DFT results

## ordered Cd0.25Zn0.75O in P-43m
DFT-r2SCAN results
energy of formation: -1.49 eV per atom

## orthorhombic beryllium silicon nitride, (001) biaxial strain, ε = +1.6%
DFT-r2SCAN results
static permittivity: 8.7

## CrAu5 in Cmmm
HSEsol results
volume: 16.7 Å³ per atom

## copper germanium sulfide in Imm2, [010] axis strained uniaxially by -1.5%
TM results
density of states within about 0.2 eV of the Fermi level: 0.080 states/eV per atom